{"compound": "(100)-oriented tetragonal Cs2PdH4 surface", "space_group": "P42/mnm", "system": "15.3-Å-thick slab", "method": "HSE06", "z_max − z_min of the slab's atomic positions [Å]": 14.30, "shortest interatomic distance d_min [Å]": 1.632}
{"compound": "Ti3TaW4", "space_group": "Cmm2", "system": "(100) surface, 7.9 Å film", "method": "HSE06", "near-Fermi-level density of states (DOS, window half-width ≈ 0.2 eV) [states/eV per atom]": 0.767}
{"compound": "(10-10)-oriented trigonal Nb4V2C3 surface", "space_group": "P31m", "system": "9.1-Å-thick slab", "method": "HISS", "remark": "doubtful: it includes the strain energy of another functional's geometry", "surface energy [J/m^2]": 3.4}
{"compound": "hexagonal NbPdGe", "space_group": "P-62m", "method": "r²SCAN+SOC", "near-Fermi-level density of states (DOS, window half-width ≈ 0.4 eV) [states/eV per atom]": 0.692}